r2SCAN ΔSCF on r2SCAN+rVV10 geometries predicts that a surface Hf atom (bonded to 6 O, and to N of the adsorbate; 1.2 Å below the adsorbate-free surface's top heavy atom) beside reacted SiMe2(NMe2)2 (split into C4H12NSi (on Hf and O) and C2H6N (on Hf)) on clean (-111)-oriented monoclinic HfO2 surface (surface concentration Γ = 0.76 nm⁻²) (remark: its lab check passed, but had no case like this; other products may be lower; less sure for a transition metal in a compound) has a Hf 4f7/2 core-level shift with respect to the substrate line of -0.54 eV, an initial-state component of the Hf 4f7/2 binding energy shift with respect to the substrate line of -0.53 eV and a final-state term of ΔE_B(Hf 4f7/2) relative to the substrate peak of -0.01 eV.